Computed values

[optB86b-vdW] SnReS4 in #12, at 2 GPa: net spin moment = 0.00 μ_B/atom